DFT results

Crystal; Symmetry; Case; Theory; Remark; Result
NbCr4Mo2; R-3m; -; MACE-MPA-0 (machine-learned potential); -; lowest optical-branch frequency at the BZ center (negative for an imaginary mode) 163.9 cm^-1
Nb3MoC4; I4/mmm; -; PBEsol; -; lowest optical-branch frequency at the BZ center (negative for an imaginary mode) 166.6 cm^-1
GeH3Cl; Cmc21; under 4 GPa pressure; rVV10; -; lowest optical-branch frequency at the BZ center (negative for an imaginary mode) 62.75 cm^-1
SnGe; P63mc; -; MACE-MPA-0 (machine-learned potential); -; lowest optical-branch frequency at the BZ center (negative for an imaginary mode) 48.47 cm^-1
ZrGa6; Fm-3m; -; PBEsol; -; lowest optical-branch frequency at the BZ center (negative for an imaginary mode) 27.80 cm^-1
YCrNi4; F-43m; -; PET-OMat-S (machine-learned potential); -; lowest optical-branch frequency at the BZ center (negative for an imaginary mode) 119.5 cm^-1
Zr2MnIr2RuAl2; P-4m2; -; HSE06; doubtful; lowest optical-branch frequency at the BZ center (negative for an imaginary mode) 91.95 cm^-1
Y4GeAsSe2; P2/m; -; PET-OMat-S (machine-learned potential); -; lowest optical-branch frequency at the BZ center (negative for an imaginary mode) 84.79 cm^-1
ScB6As7; R3; -; PET-OMat-S (machine-learned potential); -; lowest optical-branch frequency at the BZ center (negative for an imaginary mode) 77.76 cm^-1
Nb4MoGa; P4/mcc; -; HSE06; -; lowest optical-branch frequency at the BZ center (negative for an imaginary mode) -72.37 cm^-1
CdInAsS; R3m; -; r2SCAN; -; lowest optical-branch frequency at the BZ center (negative for an imaginary mode) 43.29 cm^-1
CClN; Pmmn; at 1.5 GPa; HSE06+D3; -; lowest optical-branch frequency at the BZ center (negative for an imaginary mode) 74.73 cm^-1
Nb2V3Mo; R-3m; -; HSE06; -; lowest optical-branch frequency at the BZ center (negative for an imaginary mode) 181.0 cm^-1
K2Li4Ac2BiSb3; Cm; -; PET-MAD-S 1.6 (machine-learned potential); -; lowest optical-branch frequency at the BZ center (negative for an imaginary mode) 50.92 cm^-1
Ba4Hf3Te10; I4/mmm; -; PET-MAD-S 1.6 (machine-learned potential); -; lowest optical-branch frequency at the BZ center (negative for an imaginary mode) -28.70 cm^-1
MgPt5Al2; I4/mmm; -; EAM (force field); doubtful: it relaxed to a cell whose proportions differ from the given one's by over 8%; lowest optical-branch frequency at the BZ center (negative for an imaginary mode) 65.59 cm^-1
Be2Ag4SiGeSe8; Amm2; -; PET-MAD-S 1.6 (machine-learned potential); -; lowest optical-branch frequency at the BZ center (negative for an imaginary mode) 29.48 cm^-1
KMgIrCl6; P312; -; r2SCAN; -; "lowest optical-branch frequency at the BZ center (negative for an imaginary mode) 76.50 cm^-1; threshold energy for strong absorption (10 per micrometer) 4.368 eV; reflectivity at 589 nm 9.960 %; real refractive index (589 nm) 1.922; imaginary refractive index (589 nm) 0.000; real refractive index (193 nm) 1.828"
MgPdRuGe2; I-4m2; -; MACE-MPA-0 (machine-learned potential); -; lowest optical-branch frequency at the BZ center (negative for an imaginary mode) 75.50 cm^-1
Rb2TeCl4I2; I4/m; -; PBEsol; -; "lowest optical-branch frequency at the BZ center (negative for an imaginary mode) 29.46 cm^-1; average ε_∞ 3.940; static refractive index n(0) averaged over directions 1.985; optical anisotropy Δn (n_e − n_o) 0.296"
Ti2Ta2Ru2Co3Ni3; Cm; -; MACE-MPA-0 (machine-learned potential); -; lowest optical-branch frequency at the BZ center (negative for an imaginary mode) -32.98 cm^-1
Hf2AlO5; Cmcm; -; MACE-MPA-0 (machine-learned potential); -; lowest optical-branch frequency at the BZ center (negative for an imaginary mode) 58.89 cm^-1
Y3Tl; Pm-3m; -0.75% equibiaxial strain in (111); PBEsol; -; lowest optical-branch frequency at the BZ center (negative for an imaginary mode) 85.81 cm^-1
RuAl5; P-3m1; -; MACE-MPA-0 (machine-learned potential); -; lowest optical-branch frequency at the BZ center (negative for an imaginary mode) 61.63 cm^-1
Eu2In6Cd; P-3m1; -; PBEsol; -; lowest optical-branch frequency at the BZ center (negative for an imaginary mode) 33.85 cm^-1
BaMgAg2Au3; C2; -; PBEsol; -; lowest optical-branch frequency at the BZ center (negative for an imaginary mode) 51.12 cm^-1
Ir4Cd3Si; I4/mmm; -; HSE06; -; lowest optical-branch frequency at the BZ center (negative for an imaginary mode) 55.12 cm^-1
Ca2LaPt2PdCd3; Amm2; -; r2SCAN; -; lowest optical-branch frequency at the BZ center (negative for an imaginary mode) 57.13 cm^-1
Mo15Sn2Se19; R-3c; -3% biaxial strain in the (0001) plane; PET-MAD-S 1.6 (machine-learned potential); -; lowest optical-branch frequency at the BZ center (negative for an imaginary mode) -25.08 cm^-1
C4H7BrINS2; Cc; -; PET-OMAD-S+D3(BJ) (machine-learned potential); -; lowest optical-branch frequency at the BZ center (negative for an imaginary mode) -42.69 cm^-1
Ag2Cu4Ir; Imm2; -; PET-OMAD-S (machine-learned potential); -; lowest optical-branch frequency at the BZ center (negative for an imaginary mode) 50.23 cm^-1
Mn3Cu11; C2/m; -; SevenNet-l3i5 (machine-learned potential); -; lowest optical-branch frequency at the BZ center (negative for an imaginary mode) 55.14 cm^-1